Simulation summary

DFT-PBEsol run on clean Ir(111) surface, band of the C-C stretch of CH bonded to two C and Pt (mixed with the bend of CH bonded to two C and Pt; bend of CH bonded to two C, Ir and Pt; the highest in wavenumber of 3 such; one mode per cell) at the reacting site after the step Pt(MeCp)Me3 → C9H15Pt* + H* (Pt(MeCp)Me3 dissociates at a C-H bond of the ring's methyl), cell covering 1.0 square nanometres (remark: not checked against measurements; the product may have lower forms) finished: IR intensity per cell from the dynamic dipole normal to the surface = 0.6 km/mol
DFT (r2SCAN) run on a-InZnO (In:Zn = 1:5), H atom (of a hydroxyl; nearest O at 1.002 and 1.60 Å; its O has Zn at 1.98 Å (which has 3 O), Zn at 2.02 Å (4 O), Zn at 2.34 Å (6 O)) at interstitial H (charge -1; as a hydroxyl; nearest metals Zn at 2.4 Å, Zn at 2.5 Å, Zn at 2.7 Å, Zn at 2.8 Å and Zn at 2.8 Å) (remark: such values missed their lab check, which had only other elements; a learned potential made the glass; it may ionize in a larger cell; metals trap two of the electrons, and in HSE06 such forms are almost never as stable as charge +1) finished: ²H quadrupole coupling constant C_Q = 0.189 MHz, ηQ = 0.07
r²SCAN+rVV10//rev-vdW-DF2 run on SiCl4 on Co/Si-terminated CoSi(100) with 0.6 iPr-dad nm⁻² preadsorbed, 1.56 nm² cell, iPr-dad: 1,4-diisopropyl-1,4-diazabutadiene (remark: the same calculation in rev-vdW-DF2 missed its lab check on clean surfaces; the slab's lower magnetic state isn't used; the clean surface's cell may differ in width) finished: change in adsorption energy relative to the clean surface (positive = weaker binding) = -0.05 eV
r²SCAN+rVV10 with HSE06 band edges run on MgZnSe2 (P-4m2, tetragonal), N interstitial defect, atomically ordered alloy, growth limit most favourable to defect formation, nitrogen chemical potential of -1.03 eV measured from the element (remark: a lower state may be missing; an unsure finite-size correction; not checked against measurements) finished: E_f(q = +3, EF = E_VBM) = 4.05 eV, E_f(q = -3, EF = E_VBM) = 12.29 eV